Simulation summary

Al<sub>2</sub>CS (R3m)
functional: DFT-PBEsol
conduction-band effective mass: 0.32 m_0

YScAlN3 (P3m1)
functional: DFT-r2SCAN
conduction-band effective mass: 0.32 m_0

GeSi3 (P3m1)
functional: DFT-PBE
conduction-band effective mass: 0.28 m_0

monoclinic CsHSO4
functional: DFT-PBE
conduction-band effective mass: 0.51 m_0